DFT results

Q: What does HSE give for the (100) surface of AlNbO4 (Cmmm) (9.5 Å film)?
A: The theoretical band gap is 0.7 eV.